DFT results

Ta2Co3Si [P63/mmc], (0001) surface; DFT (r2SCAN); surface energy per unit area 2.74 J m⁻²
Sc₅KSe₈ [C2/m]; DFT (r2SCAN); ε∞ (r2SCAN) 7.12
ScTaC [R-3m]; DFT (r2SCAN); theoretical bandgap 0.00 eV
Al₃Tc [Immm], gap: HSE06, wavelength: 365, period: 100, width: 30, height: 200; r2SCAN+rVV10, with independent particles; Re(ñ) of the film at 365 nm 3.75; k_film(365 nm) 2.60
Y4ThAs5 [I4/m]; DFT (r2SCAN); ΔEf -1.79 eV atom⁻¹
ZnLiPO₄ [Pna2₁]; DD-r2SCANH with spin-orbit coupling; theoretical bandgap 8.68 eV
Ag₂GeSeS₂ [Cmc2₁]; DFT (r2SCAN); r2SCAN electron-phonon coupling constant λ at a doping of 0.1 holes per atom 0.62; logarithmic average phonon frequency ω_log at 0.1 holes per atom in r2SCAN 5.4 meV; superconducting critical temperature Tc at a hole doping of 0.1 per atom (anisotropic theory, r2SCAN) 1.4 K; r2SCAN Tc for p-type doping of 0.1 holes per atom 1.3 K
Nb₃MnS₆ [P6₃22]; DFT (r2SCAN); total magnetic moment per atom 0.43 μ_B/atom
PrLi₃S₃ [R-3]; DFT (r2SCAN); atomic volume 20.9 Å3/atom
wurtzite MgTe; r2SCAN, without spin-orbit coupling, over all directions; me* 0.20 m₀
(123)-oriented RuMnSr₂O₆ surface [I4/m]; DFT (r2SCAN); surface energy per unit area 1.41 J m⁻²
BeAg₂SiTe₄ [I-4]; AMSET without the carriers' screening of phonons (r2SCAN's bands fitted to HSE06's, with spin-orbit coupling); POP share of the total hole scattering rate at 900 K (pure crystal) 90 %; AMSET peak σS² along the most favorable axis divided by σS² along the least favorable axis at equal p-type doping and 900 K 1.2; AMSET best-axis power factor S²σ at optimal hole doping at 900 K 22.3 μW/(cm K²); AMSET electrical conductivity at 900 K for a hole concentration of 10¹⁹ cm⁻³ 42 S/cm; AMSET carrier mobility at a p-type doping level of 10¹⁹ cm⁻³ and T = 900 K 26 cm² V⁻¹ s⁻¹
(111)-oriented face-centered cubic Pt surface; DFT (r2SCAN); surface energy per unit area 1.68 J m⁻² [observed: Pt (Fm-3m): mean surface energy 2.28 J/m² (at the melting point)]
TlPd₆Mn [I4mm]; DFT (r2SCAN) (remark: the magnetic order is undecided); maximum local magnetic moment 4.21 μB; spontaneous magnetization 0.47 T; absolute spin polarisation at the Fermi level 46 %; lowest energy among non-FM spin configurations, referenced to FM 1 meV per magnetic atom
Cd2ZnSe2S [Cmc21]; hybrid DFT (HSE06); total magnetic moment per atom 0.00 μ_B/atom
Hf₄YN₄ [I4/m]; DFT (r2SCAN); phonon-limited resistivity at 300 K along the most conductive direction (r2SCAN) 23.19 micro-ohm cm; ratio of the largest to the smallest principal resistivity calculated with r2SCAN 1.23; ρph(77 K) from Ziman's formula with r2SCAN 2.94 micro-ohm cm; temperature coefficient of resistivity (TCR) due to electron-phonon scattering at 300 K, calculated with r2SCAN 0.432 % per K; electron transport lifetime τtr at 300 K (Drude model, r2SCAN) 10.1 fs; Drude plasma frequency calculated with r2SCAN 4.28 eV
Mo₂LiO₄ [Imma]; r2SCAN+U; total magnetic moment per atom 0.00 μ_B/atom
Ba3ZrRu2O9 [P63/mmc]; r2SCAN+DMFT at 600 K with no U on the anions; T_vis of a 10 nm film from DMFT 82.6 %; theoretical paramagnetic-state gap in the dynamical mean-field theory calculation of optical properties 0.0 eV
Ni₃Co₇ [Amm2]; DFT (PBEsol); rigidity modulus 118 GPa; E-modulus 303 GPa
ilmenite-type VCuO₃ [R-3]; r2SCANh; total magnetic moment per atom 0.00 μ_B/atom
CrB-type GaSc; DFT (r2SCAN) (remark: the magnetic order is undecided); total magnetic moment per atom 0.09 μ_B/atom
(221)-oriented InMnNi₂ surface [Fm-3m]; DFT (r2SCAN); surface energy per unit area 1.67 J m⁻²
TlZr₃N [Pm-3m]; DFT (r2SCAN); ΔEf -0.85 eV atom⁻¹
Na2CdSnS4 [I-4]; strained cells' levels (r2SCAN, without spin-orbit coupling); electron DP constant 1.5 eV